First-principles data

compound	case	functional	remark	result
gas-phase reaction [Ga(NH2)3]2 → 2 Ga(NH2)3	-	a collision-limit estimate on ωB97M(2)//PBE0-D3(BJ)	not checked against measurements	log10 of an upper bound on the high-pressure rate constant in s⁻¹ at 200 °C 0.8; log10 of an upper bound on the high-pressure rate constant in s⁻¹ at 300 °C 4.0; log10 of an upper bound on the high-pressure rate constant in s⁻¹ at 400 °C 6.2
gas-phase reaction ZnMe(NC4H8) → ZnMe + NC4H8	NC4H8: pyrrolidino	a collision-limit estimate on ωB97M-V//PBE0-D3(BJ)	not checked against measurements	log10 of an upper bound on the high-pressure rate constant in s⁻¹ at 200 °C -13.0; log10 of an upper bound on the high-pressure rate constant in s⁻¹ at 300 °C -7.5; log10 of an upper bound on the high-pressure rate constant in s⁻¹ at 400 °C -3.6
the gas-phase reaction Ti(NMe2)3(SH) → Ti(NMe2)3 + SH	-	a collision-limit estimate on PBE0-D3(BJ)	not checked against measurements	log10 of an upper bound on the high-pressure rate constant in s⁻¹ at 200 °C -21.3; log10 of an upper bound on the high-pressure rate constant in s⁻¹ at 300 °C -14.6; log10 of an upper bound on the high-pressure rate constant in s⁻¹ at 400 °C -9.9
gas-phase reaction CoCp(CO)(NMe3) → CoCp(NMe3) + CO	-	a collision-limit estimate on ωB97M(2)//PBE0-D3(BJ)	not checked against measurements; a ground state's spin is unsure	log10 of an upper bound on the high-pressure rate constant in s⁻¹ at 200 °C 3.4; log10 of an upper bound on the high-pressure rate constant in s⁻¹ at 300 °C 5.9; log10 of an upper bound on the high-pressure rate constant in s⁻¹ at 400 °C 7.7
gas-phase reaction Y(OiPr)3 → Y(OiPr)2 + OiPr	-	a collision-limit estimate on PBE0-D3(BJ)	not checked against measurements	log10 of an upper bound on the high-pressure rate constant in s⁻¹ at 200 °C -30.0; log10 of an upper bound on the high-pressure rate constant in s⁻¹ at 300 °C -21.5; log10 of an upper bound on the high-pressure rate constant in s⁻¹ at 400 °C -15.5
gas-phase reaction GaH3(OH2) → GaH3 + H2O	-	a collision-limit estimate on ωB97M-V//PBE0-D3(BJ)	not checked against measurements	log10 of an upper bound on the high-pressure rate constant in s⁻¹ at 200 °C 10.6; log10 of an upper bound on the high-pressure rate constant in s⁻¹ at 300 °C 11.4; log10 of an upper bound on the high-pressure rate constant in s⁻¹ at 400 °C 12.0
the gas-phase reaction Hf(NMe2)3(O2CH) → Hf(NMe2)3 + O2CH	-	a collision-limit estimate on PBE0-D3(BJ)	not checked against measurements; the functionals disagree widely	log10 of an upper bound on the high-pressure rate constant in s⁻¹ at 200 °C -40.1; log10 of an upper bound on the high-pressure rate constant in s⁻¹ at 300 °C -29.7; log10 of an upper bound on the high-pressure rate constant in s⁻¹ at 400 °C -22.4
gas-phase reaction SnH3(NHtBu) → SnH3 + NHtBu	-	a collision-limit estimate on ωB97M(2)//PBE0-D3(BJ)	not checked against measurements	log10 of an upper bound on the high-pressure rate constant in s⁻¹ at 200 °C -13.3; log10 of an upper bound on the high-pressure rate constant in s⁻¹ at 300 °C -7.7; log10 of an upper bound on the high-pressure rate constant in s⁻¹ at 400 °C -3.8
gas-phase reaction [BH2(NH2)]2 → 2 BH2(NH2)	-	a collision-limit estimate on r2SCAN-D4//PBE0-D3(BJ)	not checked against measurements; at the collision or kT/h limit	log10 of an upper bound on the high-pressure rate constant in s⁻¹ at 400 °C 13.1
gas-phase reaction Rh(Me-amd)(C2H4)2 → Rh(C2H4)2 + Me-amd	Me-amd: N,N'-dimethylacetamidinato	a collision-limit estimate on PBE0-D3(BJ)	not checked against measurements	log10 of an upper bound on the high-pressure rate constant in s⁻¹ at 200 °C -13.7; log10 of an upper bound on the high-pressure rate constant in s⁻¹ at 300 °C -7.9; log10 of an upper bound on the high-pressure rate constant in s⁻¹ at 400 °C -3.8
gas-phase reaction Zn(triaz)2 → Zn(triaz) + triaz	triaz: 1,3-diisopropyltriazenido	a collision-limit estimate on ωB97M(2)//PBE0-D3(BJ)	not checked against measurements	log10 of an upper bound on the high-pressure rate constant in s⁻¹ at 200 °C -19.5; log10 of an upper bound on the high-pressure rate constant in s⁻¹ at 300 °C -12.3; log10 of an upper bound on the high-pressure rate constant in s⁻¹ at 400 °C -7.2
the gas-phase reaction AsBr3 → AsBr2 + Br	-	a collision-limit estimate on CCSD(T)//PBE0-D3(BJ)	not checked against measurements	log10 of an upper bound on the high-pressure rate constant in s⁻¹ at 200 °C -9.5; log10 of an upper bound on the high-pressure rate constant in s⁻¹ at 300 °C -4.9; log10 of an upper bound on the high-pressure rate constant in s⁻¹ at 400 °C -1.6